Simulation summary

Compound	Functional	Remark	Reaction energy (each species adsorbed separately) [eV]
O* + NH* → N* + OH* on Ni(111)	rev-vdW-DF2	not checked against measurements	0.51
the reaction CCCCC* → CCC* + C2* on Mo(321)	rev-vdW-DF2	not checked against measurements	-0.55
the reaction Al(CH3CH(CH2)CH3)F2* → AlF2* + CH3CH(CH2)CH3* on Al/Rh-terminated RhAl(110)	r²SCAN+rVV10//rev-vdW-DF2	this method puts whole depositions too far uphill	0.08
*CH₃ → *CH₂ + *H over Ru(101̄1)	rev-vdW-DF2	not checked against measurements	-0.28